Computed values

Q: What does r2SCAN meta-GGA give for Ga<sub>3</sub>Sn<sub>5</sub>F<sub>19</sub> [I4cm]?
A: The energy above hull is 6 meV/atom, the cohesive energy is 4.16 eV/atom, the density is 4.80 g/cm³ and the formation energy with spin-orbit coupling is -2.614 eV/atom.

Q: What does r2SCAN meta-GGA give for Y<sub>2</sub>Pt<sub>4</sub>Ge<sub>3</sub>Si [P-4m2]?
A: The resistivity times mean free path along worst axis is 21.6 ×10⁻¹⁶ Ω m².

Task: estimate the r2SCAN meta-GGA result for EuPdGa<sub>3</sub> [Cmcm].
Answer: field gradient Vzz (Eu) -4.77 ×10²¹ V/m², field gradient's asymmetry (Eu) 0.26, quadrupole coupling size (Eu) 104 MHz, highest NQR line (Eu) 30.8 MHz, field gradient Vzz (Pd) 4.18 ×10²¹ V/m² and field gradient's asymmetry (Pd) 0.45

Q: What does r2SCAN meta-GGA give for Hf<sub>3</sub>Ru<sub>4</sub>P<sub>4</sub> [Immm]?
A: The volume is 15 Å³ per atom.